Q: What does r²SCAN give for an O atom (bonded to 3 In and 1 Zn; 2.87 Å from the defect) at interstitial H (charge -1; as a hydroxyl; nearest metals In at 2.6 Å, In at 2.7 Å, In at 2.7 Å, In at 2.8 Å and In at 2.9 Å) in amorphous In-Ga-Zn oxide (In:Ga:Zn = 2:3:1) (remark: not checked against measurements; a learned potential made the glass; it may ionize in a larger cell; metals trap two of the electrons, and in HSE06 such forms are almost never as stable as charge +1; includes a lasting rearrangement of the glass; without the cell's charged background, about 0.2 eV higher per unit of positive charge; with the core hole its sign may differ)?
A: The initial-state ΔBE(O 1s) vs. the O mean in the defect-free film is 0.19 eV and the change in the atom's initial-state O 1s binding energy on introducing the defect is 0.13 eV.

Task: estimate the r²SCAN result for an O atom (of a hydroxyl; neighbours Zn at 1.98 Å (which has 4 O), Ga at 2.03 Å (5 O); H at 0.968 Å; 0.97 Å from the defect) at interstitial H (charge +1; as a hydroxyl; nearest metals Zn at 2.3 Å, Ga at 2.4 Å, Zn at 2.8 Å, Ga at 3.0 Å and Ga at 3.1 Å) in amorphous Ga-Zn oxide (Ga:Zn = 2:1) (remark: not checked against measurements; a learned potential made the glass; without the cell's charged background, about 0.2 eV higher per unit of positive charge; with the core hole its sign may differ).
Answer: initial-state ΔBE(O 1s) vs. the O mean in the defect-free film 0.11 eV and change in the atom's initial-state O 1s binding energy on introducing the defect 0.63 eV

Task: estimate the r²SCAN result for an O atom (bonded to 3 In; 3.53 Å from the defect) at an O vacancy (charge 0; the missing O was bonded to 4 In; nearest metals In at 1.6 Å, In at 1.9 Å, In at 2.0 Å, In at 2.7 Å and In at 3.6 Å) in amorphous In-Ga-Zn oxide (In:Ga:Zn = 4:1:1) (remark: not checked against measurements; a learned potential made the glass; with the core hole its sign may differ).
Answer: initial-state ΔBE(O 1s) vs. the O mean in the defect-free film -0.36 eV and change in the atom's initial-state O 1s binding energy on introducing the defect 0.05 eV

Task: estimate the r²SCAN result for an O atom (bonded to 2 Ga and 1 Zn; 3.56 Å from the defect) at an O vacancy with one H 4.8 Å away (charge -1; as H on metal; the missing O was bonded to 1 In and 2 Zn; the metals nearest to the vacant site are In at 1.4 Å, Zn at 2.0 Å, Zn at 2.5 Å, Zn at 3.1 Å and Zn at 3.3 Å) in a-In–Ga–Zn–O with cation ratio In:Ga:Zn = 1:1:2 (remark: not checked against measurements; a learned potential made the glass; metals trap two of the electrons, and in HSE06 such forms are almost never as stable as charge +1; without the cell's charged background, about 0.2 eV higher per unit of positive charge; with the core hole its sign may differ).
Answer: initial-state ΔBE(O 1s) vs. the O mean in the defect-free film 0.24 eV and change in the atom's initial-state O 1s binding energy on introducing the defect 0.00 eV

Task: estimate the r²SCAN result for an O atom (bonded to 2 In and 2 Ga; 2.90 Å from the defect) at an O vacancy (charge 0; the missing O was bonded to 3 Ga; nearest metals Ga at 1.5 Å, Ga at 1.5 Å, Ga at 2.4 Å, Ga at 3.0 Å and Ga at 3.0 Å) in amorphous In-Ga oxide (In:Ga = 1:2) (remark: not checked against measurements; a learned potential made the glass; with the core hole its sign may differ).
Answer: initial-state ΔBE(O 1s) vs. the O mean in the defect-free film 0.51 eV and change in the atom's initial-state O 1s binding energy on introducing the defect 0.47 eV

Q: What does r²SCAN give for an O atom (bonded to 4 Ga; 2.57 Å from the defect) at interstitial H (charge -1; as H on metal; nearest metals Ga at 1.5 Å, Ga at 2.2 Å, Ga at 2.7 Å, Ga at 2.8 Å and Ga at 2.9 Å) in amorphous form of Ga2O3 (remark: not checked against measurements; a learned potential made the glass; usually not the lowest form at this charge; without the cell's charged background, about 0.2 eV higher per unit of positive charge; with the core hole its sign may differ)?
A: The initial-state ΔBE(O 1s) vs. the O mean in the defect-free film is 1.41 eV and the change in the atom's initial-state O 1s binding energy on introducing the defect is 0.10 eV.

Q: What does r²SCAN give for an O atom (bonded to 3 Ga; 3.33 Å from the defect) at interstitial H (charge -1; as a hydroxyl; nearest metals Zn at 2.4 Å, Ga at 2.4 Å, Ga at 2.4 Å, Ga at 2.5 Å and Ga at 2.7 Å) in a-In–Ga–Zn–O with cation ratio In:Ga:Zn = 1:4:1 (remark: not checked against measurements; a learned potential made the glass; metals trap two of the electrons, and in HSE06 such forms are almost never as stable as charge +1; includes a lasting rearrangement of the glass; without the cell's charged background, about 0.2 eV higher per unit of positive charge; with the core hole its sign may differ)?
A: The initial-state ΔBE(O 1s) vs. the O mean in the defect-free film is -0.31 eV and the change in the atom's initial-state O 1s binding energy on introducing the defect is -0.62 eV.

Q: What does r²SCAN give for an O atom (bonded to 1 In, 2 Ga and 1 Zn; 3.40 Å from the defect) at interstitial H (charge +1; as a hydroxyl; nearest metals Zn at 2.4 Å, In at 2.6 Å, Zn at 2.8 Å, Ga at 3.2 Å and Ga at 3.4 Å) in a-In–Ga–Zn–O with cation ratio In:Ga:Zn = 3:2:1 (remark: not checked against measurements; a learned potential made the glass; without the cell's charged background, about 0.2 eV higher per unit of positive charge; with the core hole its sign may differ)?
A: The initial-state ΔBE(O 1s) vs. the O mean in the defect-free film is 0.04 eV and the change in the atom's initial-state O 1s binding energy on introducing the defect is 0.13 eV.

Task: estimate the r²SCAN result for an O atom (bonded to 3 In; 2.33 Å from the defect) at an O vacancy with one H 2.8 Å away (charge -1; as H on metal; the missing O was bonded to 3 In; the metals nearest to the vacant site are In at 1.5 Å, In at 1.9 Å, In at 2.3 Å, In at 2.8 Å and In at 3.4 Å) in a-InZnO (In:Zn = 5:1) (remark: not checked against measurements; a learned potential made the glass; metals trap two of the electrons, and in HSE06 such forms are almost never as stable as charge +1; without the cell's charged background, about 0.2 eV higher per unit of positive charge; with the core hole its sign may differ).
Answer: initial-state ΔBE(O 1s) vs. the O mean in the defect-free film -0.18 eV and change in the atom's initial-state O 1s binding energy on introducing the defect -0.12 eV

Task: estimate the r²SCAN result for an O atom (bonded to 3 In and 1 Ga; 3.97 Å from the defect) at an O vacancy (charge +2; the missing O was bonded to 4 In; nearest metals In at 2.2 Å, In at 2.4 Å, In at 2.6 Å, In at 2.7 Å and In at 3.5 Å) in amorphous In-Ga oxide (In:Ga = 2:1) (remark: not checked against measurements; a learned potential made the glass; without the cell's charged background, about 0.2 eV higher per unit of positive charge; with the core hole its sign may differ).
Answer: initial-state ΔBE(O 1s) vs. the O mean in the defect-free film -0.11 eV and change in the atom's initial-state O 1s binding energy on introducing the defect 0.18 eV

Task: estimate the r²SCAN result for an O atom (bonded to 1 In and 2 Ga; 3.11 Å from the defect) at an O vacancy (charge +2; the missing O was bonded to 1 In and 2 Ga; nearest metals Ga at 2.2 Å, Ga at 2.3 Å, In at 2.5 Å, Ga at 2.8 Å and Ga at 3.6 Å) in a-InGaO (In:Ga = 1:1) (remark: not checked against measurements; a learned potential made the glass; without the cell's charged background, about 0.2 eV higher per unit of positive charge; with the core hole its sign may differ).
Answer: initial-state ΔBE(O 1s) vs. the O mean in the defect-free film 0.71 eV and change in the atom's initial-state O 1s binding energy on introducing the defect 0.26 eV

Task: estimate the r²SCAN result for an O atom (bonded to 3 Ga; 3.32 Å from the defect) at an O vacancy (charge 0; the missing O was bonded to 2 In and 2 Ga; nearest metals Ga at 1.0 Å, Ga at 2.2 Å, In at 2.2 Å, In at 2.8 Å and Ga at 3.2 Å) in amorphous In-Ga oxide (In:Ga = 1:5) (remark: not checked against measurements; a learned potential made the glass; with the core hole its sign may differ).
Answer: initial-state ΔBE(O 1s) vs. the O mean in the defect-free film 0.10 eV and change in the atom's initial-state O 1s binding energy on introducing the defect -0.34 eV

Q: What does r²SCAN give for an O atom (bonded to 2 Ga and 1 Zn; 2.63 Å from the defect) at an O vacancy (charge 0; the missing O was bonded to 2 Ga and 1 Zn; nearest metals Ga at 1.5 Å, Ga at 1.6 Å, Zn at 2.4 Å, Ga at 3.3 Å and Zn at 3.5 Å) in a-In–Ga–Zn–O with cation ratio In:Ga:Zn = 1:3:6 (remark: not checked against measurements; a learned potential made the glass; with the core hole its sign may differ)?
A: The initial-state ΔBE(O 1s) vs. the O mean in the defect-free film is 0.56 eV and the change in the atom's initial-state O 1s binding energy on introducing the defect is 0.18 eV.

Q: What does r²SCAN give for an O atom (bonded to 4 Zn; 3.71 Å from the defect) at interstitial H (charge -1; as a hydroxyl; nearest metals Zn at 2.2 Å, Zn at 2.2 Å, Zn at 2.6 Å, In at 2.7 Å and In at 2.9 Å) in a-InZnO (In:Zn = 1:2) (remark: not checked against measurements; a learned potential made the glass; it may ionize in a larger cell; metals trap two of the electrons, and in HSE06 such forms are almost never as stable as charge +1; without the cell's charged background, about 0.2 eV higher per unit of positive charge; with the core hole its sign may differ)?
A: The initial-state ΔBE(O 1s) vs. the O mean in the defect-free film is 0.07 eV and the change in the atom's initial-state O 1s binding energy on introducing the defect is 0.10 eV.

Task: estimate the r²SCAN result for an O atom (bonded to 1 In and 2 Zn; 3.42 Å from the defect) at interstitial H (charge +1; as a hydroxyl; nearest metals In at 2.6 Å, In at 2.6 Å, In at 2.8 Å, Zn at 2.9 Å and Zn at 3.1 Å) in a-InZnO (In:Zn = 1:1) (remark: not checked against measurements; a learned potential made the glass; without the cell's charged background, about 0.2 eV higher per unit of positive charge; with the core hole its sign may differ).
Answer: initial-state ΔBE(O 1s) vs. the O mean in the defect-free film -0.04 eV and change in the atom's initial-state O 1s binding energy on introducing the defect 0.00 eV

Q: What does r²SCAN give for an O atom (bonded to 3 Zn; 3.20 Å from the defect) at an O vacancy holding one H (charge +1; as H on metal; the missing O was bonded to 1 Ga and 2 Zn; nearest metals Ga at 1.7 Å, Zn at 2.0 Å, Zn at 2.2 Å, Zn at 2.9 Å and Zn at 3.8 Å) in a-GaZnO (Ga:Zn = 1:1) (remark: not checked against measurements; a learned potential made the glass; without the cell's charged background, about 0.2 eV higher per unit of positive charge; with the core hole its sign may differ)?
A: The initial-state ΔBE(O 1s) vs. the O mean in the defect-free film is -0.46 eV and the change in the atom's initial-state O 1s binding energy on introducing the defect is 0.34 eV.

Task: estimate the r²SCAN result for an O atom (bonded to 2 In and 1 Ga; 2.90 Å from the defect) at an O vacancy (charge 0; the missing O was bonded to 2 In and 1 Ga; nearest metals Ga at 1.5 Å, In at 1.6 Å, In at 2.3 Å, In at 3.2 Å and In at 3.5 Å) in amorphous In-Ga-Zn oxide (In:Ga:Zn = 10:1:1) (remark: not checked against measurements; a learned potential made the glass; with the core hole its sign may differ).
Answer: initial-state ΔBE(O 1s) vs. the O mean in the defect-free film 0.10 eV and change in the atom's initial-state O 1s binding energy on introducing the defect 0.05 eV

Task: estimate the r²SCAN result for an O atom (bonded to 1 In, 2 Ga and 1 Zn; 2.79 Å from the defect) at an O vacancy with one H 4.4 Å away (charge +1; as H on metal; the missing O was bonded to 2 Ga and 1 Zn; the metals nearest to the vacant site are Ga at 1.8 Å, Ga at 2.0 Å, Zn at 2.7 Å, Zn at 2.9 Å and Zn at 3.2 Å) in amorphous InGaZnO4 quenched at 3 K/ps (remark: not checked against measurements; a learned potential made the glass; without the cell's charged background, about 0.2 eV higher per unit of positive charge; with the core hole its sign may differ).
Answer: initial-state ΔBE(O 1s) vs. the O mean in the defect-free film 0.44 eV and change in the atom's initial-state O 1s binding energy on introducing the defect 0.46 eV

Task: estimate the r²SCAN result for an O atom (bonded to 1 Ga and 3 Zn; 2.89 Å from the defect) at interstitial H (charge -1; as a hydroxyl; nearest metals Ga at 2.4 Å, Ga at 2.6 Å, Zn at 2.6 Å, Zn at 2.8 Å and Zn at 3.0 Å) in a-GaZnO (Ga:Zn = 1:2) (remark: not checked against measurements; a learned potential made the glass; metals trap two of the electrons, and in HSE06 such forms are almost never as stable as charge +1; without the cell's charged background, about 0.2 eV higher per unit of positive charge; with the core hole its sign may differ).
Answer: initial-state ΔBE(O 1s) vs. the O mean in the defect-free film 0.47 eV and change in the atom's initial-state O 1s binding energy on introducing the defect 0.19 eV

Task: estimate the r²SCAN result for an O atom (bonded to 3 Ga; 2.91 Å from the defect) at interstitial H (charge -1; as a hydroxyl; nearest metals Ga at 2.4 Å, Ga at 2.5 Å, Ga at 2.8 Å, Ga at 3.0 Å and Ga at 3.2 Å) in a-GaZnO (Ga:Zn = 5:1) (remark: not checked against measurements; a learned potential made the glass; metals trap two of the electrons; includes a lasting rearrangement of the glass; without the cell's charged background, about 0.2 eV higher per unit of positive charge; with the core hole its sign may differ).
Answer: initial-state ΔBE(O 1s) vs. the O mean in the defect-free film 0.62 eV and change in the atom's initial-state O 1s binding energy on introducing the defect -0.10 eV

Task: estimate the r²SCAN result for an O atom (bonded to 1 In and 2 Ga; 3.72 Å from the defect) at an O vacancy holding one H (charge +1; as H on metal; the missing O was bonded to 4 In; nearest metals In at 2.0 Å, In at 2.2 Å, In at 2.4 Å, In at 2.6 Å and In at 3.3 Å) in a-InGaO (In:Ga = 3:1) (remark: not checked against measurements; a learned potential made the glass; without the cell's charged background, about 0.2 eV higher per unit of positive charge; with the core hole its sign may differ).
Answer: initial-state ΔBE(O 1s) vs. the O mean in the defect-free film 0.11 eV and change in the atom's initial-state O 1s binding energy on introducing the defect 0.10 eV

Task: estimate the r²SCAN result for an O atom (bonded to 3 In and 1 Ga; 3.36 Å from the defect) at an O vacancy holding one H (charge -1; as H on metal; the missing O was bonded to 2 In and 2 Zn; nearest metals In at 1.7 Å, In at 2.1 Å, Zn at 2.3 Å, Zn at 2.3 Å and In at 3.2 Å) in amorphous In-Ga-Zn oxide (In:Ga:Zn = 4:2:3) (remark: not checked against measurements; a learned potential made the glass; metals trap two of the electrons, and in HSE06 such forms are almost never as stable as charge +1; without the cell's charged background, about 0.2 eV higher per unit of positive charge; with the core hole its sign may differ).
Answer: initial-state ΔBE(O 1s) vs. the O mean in the defect-free film 0.16 eV and change in the atom's initial-state O 1s binding energy on introducing the defect -0.20 eV

Task: estimate the r²SCAN result for an O atom (bonded to 4 Zn; to 1 In and 3 Zn without the defect; 3.93 Å from the defect) at an O vacancy with one H 3.5 Å away (charge -1; as H on metal; the missing O was bonded to 1 In and 3 Zn; the metals nearest to the vacant site are In at 1.6 Å, Zn at 1.9 Å, Zn at 2.6 Å, Zn at 2.6 Å and Zn at 3.0 Å) in a-InZnO (In:Zn = 1:5) (remark: not checked against measurements; a learned potential made the glass; metals trap two of the electrons, and in HSE06 such forms are almost never as stable as charge +1; includes a lasting rearrangement of the glass; without the cell's charged background, about 0.2 eV higher per unit of positive charge; with the core hole its sign may differ).
Answer: initial-state ΔBE(O 1s) vs. the O mean in the defect-free film 0.03 eV and change in the atom's initial-state O 1s binding energy on introducing the defect -0.22 eV

Q: What does r²SCAN give for an O atom (bonded to 2 In and 2 Zn; 3.07 Å from the defect) at an O vacancy holding two H (charge 0; as two H on metals; the missing O was bonded to 1 In, 1 Ga and 2 Zn; nearest metals Ga at 1.8 Å, Zn at 2.1 Å, In at 2.4 Å, Zn at 2.6 Å and Ga at 3.3 Å) in a-In–Ga–Zn–O with cation ratio In:Ga:Zn = 1:1:4 (remark: not checked against measurements; a learned potential made the glass; with the core hole its sign may differ)?
A: The initial-state ΔBE(O 1s) vs. the O mean in the defect-free film is 0.04 eV and the change in the atom's initial-state O 1s binding energy on introducing the defect is 0.04 eV.

Q: What does r²SCAN give for an O atom (bonded to 3 Ga; 2.80 Å from the defect) at an O vacancy (charge +2; the missing O was bonded to 2 Ga and 1 Zn; nearest metals Ga at 2.0 Å, Zn at 2.2 Å, Ga at 2.2 Å, Ga at 2.9 Å and Ga at 2.9 Å) in amorphous In-Ga-Zn oxide (In:Ga:Zn = 1:3:2) (remark: not checked against measurements; a learned potential made the glass; without the cell's charged background, about 0.2 eV higher per unit of positive charge; with the core hole its sign may differ)?
A: The initial-state ΔBE(O 1s) vs. the O mean in the defect-free film is 0.40 eV and the change in the atom's initial-state O 1s binding energy on introducing the defect is 0.59 eV.

Task: estimate the r²SCAN result for an O atom (bonded to 1 In and 2 Ga; 3.44 Å from the defect) at interstitial H (charge +1; as a hydroxyl; nearest metals In at 2.5 Å, Ga at 2.6 Å, Zn at 2.6 Å, In at 2.6 Å and In at 2.7 Å) in a-In–Ga–Zn–O with cation ratio In:Ga:Zn = 3:1:1 (remark: not checked against measurements; a learned potential made the glass; without the cell's charged background, about 0.2 eV higher per unit of positive charge; with the core hole its sign may differ).
Answer: initial-state ΔBE(O 1s) vs. the O mean in the defect-free film 0.19 eV and change in the atom's initial-state O 1s binding energy on introducing the defect 0.17 eV

Task: estimate the r²SCAN result for an O atom (bonded to 3 In and 1 Ga; 2.59 Å from the defect) at an O vacancy holding one H (charge -1; as H on metal; the missing O was bonded to 1 In, 2 Ga and 1 Zn; nearest metals Ga at 1.6 Å, Ga at 1.6 Å, Zn at 2.1 Å, In at 2.1 Å and In at 3.7 Å) in a-In–Ga–Zn–O with cation ratio In:Ga:Zn = 2:1:1 (remark: not checked against measurements; a learned potential made the glass; it may ionize in a larger cell; metals trap two of the electrons, and in HSE06 such forms are almost never as stable as charge +1; without the cell's charged background, about 0.2 eV higher per unit of positive charge; with the core hole its sign may differ).
Answer: initial-state ΔBE(O 1s) vs. the O mean in the defect-free film 0.87 eV and change in the atom's initial-state O 1s binding energy on introducing the defect -0.21 eV

Q: What does r²SCAN give for an O atom (bonded to 2 In, 1 Ga and 1 Zn; 3.02 Å from the defect) at interstitial H (charge -1; as a hydroxyl; nearest metals Zn at 2.5 Å, Zn at 2.5 Å, In at 2.7 Å, Ga at 2.7 Å and Zn at 3.2 Å) in a-In–Ga–Zn–O with cation ratio In:Ga:Zn = 2:1:3 (remark: not checked against measurements; a learned potential made the glass; it may ionize in a larger cell; metals trap two of the electrons, and in HSE06 such forms are almost never as stable as charge +1; without the cell's charged background, about 0.2 eV higher per unit of positive charge; with the core hole its sign may differ)?
A: The initial-state ΔBE(O 1s) vs. the O mean in the defect-free film is 0.01 eV and the change in the atom's initial-state O 1s binding energy on introducing the defect is -0.35 eV.